| crystal | space group | case | functional | remark | result |
|---|---|---|---|---|---|
| h-BN | P63/mmc | N vacancy, in the growth that favours it most | r2SCAN+rVV10 with HSE06 band edges | The perfect crystal gains by a distortion that a defect or a carrier set off in another calculation, so it is probably unstable at 0 K, and these numbers are for the undistorted form | formation energy in the +1 charge state with the Fermi level at the valence band maximum 2.08 eV; formation energy in the 0 charge state with the Fermi level at the valence band maximum 5.25 eV; formation energy in the -1 charge state with the Fermi level at the valence band maximum 9.53 eV |
| ordered Cd0.5Zn0.5Te | I-42d, No. 122 | Cd_i | r2SCAN+rVV10 with HSE06 band edges | further charges may be stable | ZPL position for hole capture by a center of charge +1 1.09 eV; reorganization energy for hole capture by the q = +1 defect 0.33 eV; free-to-bound emission peak (radiative hole capture, initial q = +1) 0.76 eV; emission FWHM at 300 K for hole capture in charge state +1 0.31 eV |